First-principles data

When Zr5H8 in I4/m, No. 87 is calculated with r²SCAN, the weight fraction released as H2 in the first step is 0.65 %. We ran r²SCAN on BaNiH4 in Cmcm and found that its weight fraction released as H2 in the first step is 0.50 %.